At the r²SCAN level, Ti diffusing interstitially in tungsten disilicide (WSi2) (I4/mmm, No. 139) shows a μ(Ti) at the transition state of 0.0 μ_B, a V_rel (saddle point) of 26.0 Å3, a shortest Ti–Si separation in the transition-state geometry of 2.08 Å and a shortest Ti–W separation in the transition-state geometry of 2.45 Å.